Calculations on one H2 molecule in Si28B6P4O75 model of BPSG with three B and two P for every 14 Si (at one cell's lowest site, centred 3.09 Å from the nearest atom of the undisturbed glass, closest contact H to O 2.74 Å, at rest) with r2SCAN+rVV10 (remark: the glass is a bond-switching model) yield a harmonic wavenumber ν̃ of the highest-frequency guest mode in a rigid glass matrix of 4340 cm⁻¹, a harmonic vibrational frequency of the guest's 2nd highest mode with the glass atoms frozen of 300 cm⁻¹, an ω_harm of the guest (3rd highest mode, fixed host) of 260 cm⁻¹, a guest harm. vib. freq. (4th highest, glass fixed) of 200 cm⁻¹ and a guest harm. vib. freq. (5th highest, glass fixed) of 130 cm⁻¹.
Calculations on one Ar atom in phosphosilicate glass with one P to eight Si (modelled as Si32P4O74) (at one cell's bottleneck, in a ring of 8 Si, 2 P and 10 O atoms, centred 2.11 Å from the nearest atom of the undisturbed glass, closest contact Ar to O 2.81 Å, at the transition state) with r2SCAN+rVV10 (remark: the glass is a bond-switching model) yield a harmonic wavenumber ν̃ of the highest-frequency guest mode in a rigid glass matrix of 200 cm⁻¹ and a harmonic vibrational frequency of the guest's 2nd highest mode with the glass atoms frozen of 160 cm⁻¹.
With r2SCAN+rVV10, we obtain for one H2O molecule in low-density non-crystalline SiO2 (at one cell's bottleneck, centred 3.02 Å from the nearest atom of the undisturbed glass, closest contact H to O 2.19 Å, at the transition state) (remark: the glass is a bond-switching model; what the saddle joins is unconfirmed; a lower path may be missing; the top is approximate, as no saddle converged) a guest harm. vib. freq. (7th highest, glass fixed) of 100 cm⁻¹ and a guest harm. vib. freq. (8th highest, glass fixed) of 70 cm⁻¹.
Calculations on one CH4 molecule in non-crystalline SiCN hydrogenated to 39 at.% H (cell formula Si36N22C28H54) (at one cell's bottleneck, centred 1.97 Å from the nearest atom of the undisturbed glass, closest contact H to H 1.91 Å, at the transition state) with r2SCAN+rVV10 (remark: the glass is a bond-switching model; one of the path's saddles is unconfirmed, so the barrier may be too low) yield a guest harm. vib. freq. (7th highest, glass fixed) of 1340 cm⁻¹, a guest harm. vib. freq. (8th highest, glass fixed) of 1330 cm⁻¹, a guest harm. vib. freq. (9th highest, glass fixed) of 1320 cm⁻¹, a guest harm. vib. freq. (10th highest, glass fixed) of 490 cm⁻¹, a guest harm. vib. freq. (11th highest, glass fixed) of 400 cm⁻¹ and a guest harm. vib. freq. (12th highest, glass fixed) of 300 cm⁻¹.
With r2SCAN+rVV10, we obtain for one H2O molecule in amorphous SiBCN with 8% H (modelled as Si28B24N54C8H10) (at one cell's bottleneck, centred 1.7 Å from the nearest atom of the undisturbed glass, closest contact O to B 1.63 Å, at the transition state) (remark: the glass is a bond-switching model; for the intact gas, which may also react with the glass; the gas only turns or shifts at the saddle) a guest harm. vib. freq. (7th highest, glass fixed) of 380 cm⁻¹ and a guest harm. vib. freq. (8th highest, glass fixed) of 250 cm⁻¹.
Calculations on one N2 molecule in non-crystalline SiC hydrogenated to 42 at.% H (cell formula Si40C44H60) (at one cell's lowest site, centred 2.08 Å from the nearest atom of the undisturbed glass, closest contact N to H 2.01 Å, at rest) with r2SCAN+rVV10 (remark: the glass is a bond-switching model) yield a harmonic wavenumber ν̃ of the highest-frequency guest mode in a rigid glass matrix of 2460 cm⁻¹, a harmonic vibrational frequency of the guest's 2nd highest mode with the glass atoms frozen of 270 cm⁻¹, an ω_harm of the guest (3rd highest mode, fixed host) of 230 cm⁻¹, a guest harm. vib. freq. (4th highest, glass fixed) of 170 cm⁻¹, a guest harm. vib. freq. (5th highest, glass fixed) of 120 cm⁻¹ and a guest harm. vib. freq. (6th highest, glass fixed) of 90 cm⁻¹.
With r2SCAN+rVV10, we obtain for one H2 molecule in amorphous SiOₓ with x = 1.5 (modelled as Si44O66) (at one cell's lowest site, centred 2.98 Å from the nearest atom of the undisturbed glass, closest contact H to O 2.61 Å, at rest) (remark: the glass is a bond-switching model) a harmonic wavenumber ν̃ of the highest-frequency guest mode in a rigid glass matrix of 4340 cm⁻¹, a harmonic vibrational frequency of the guest's 2nd highest mode with the glass atoms frozen of 250 cm⁻¹, an ω_harm of the guest (3rd highest mode, fixed host) of 220 cm⁻¹, a guest harm. vib. freq. (4th highest, glass fixed) of 180 cm⁻¹ and a guest harm. vib. freq. (5th highest, glass fixed) of 140 cm⁻¹.
With r2SCAN+rVV10, we obtain for one NH3 molecule in hydrogenated a-C containing 36 atom % H (C96H54 supercell) (at one cell's lowest site, centred 2.31 Å from the nearest atom of the undisturbed glass, closest contact H to H 2.04 Å, at rest) (remark: the glass is a bond-switching model; for the intact gas, which may also react with the glass) a harmonic wavenumber ν̃ of the highest-frequency guest mode in a rigid glass matrix of 3560 cm⁻¹, a harmonic vibrational frequency of the guest's 2nd highest mode with the glass atoms frozen of 3520 cm⁻¹, an ω_harm of the guest (3rd highest mode, fixed host) of 3410 cm⁻¹, a guest harm. vib. freq. (4th highest, glass fixed) of 1640 cm⁻¹, a guest harm. vib. freq. (5th highest, glass fixed) of 1630 cm⁻¹ and a guest harm. vib. freq. (6th highest, glass fixed) of 1080 cm⁻¹.